First-principles data

MgZnSe2 (P-4m2), Ag on Zn's site, an ordered alloy
functional: r²SCAN+rVV10
dNN(Ag–Se) at q = 0: 2.59 Å
off-center distance of the Ag dopant, charge state 0: 0.03 Å
dNN(Ag–Se) at q = -1: 2.63 Å
off-center distance of the Ag dopant, charge state -1: 0.02 Å